Calculated properties

crystal  system  theory  remark  vertical transition energy for radiative electron capture, initial charge state +1 [eV]  E_abs for electron photoemission to the conduction band from q = 0 (vertical) [eV]
m-HfO2  Ru interstitial defect, total magnetic moment 1 μB for q = +1 and 0 μB for q = 0  HISS  such values missed their lab check  0.89  2.81